Computed values

| formula | space group | theory | average Eu Bader charge [e] | average Mn Bader charge [e] | average N Bader charge [e] | average H Bader charge [e] |
|---|---|---|---|---|---|---|
| EuH2MnN | P4/mmm | r²SCAN | 1.56 | 1.11 | -1.58 | -0.54 |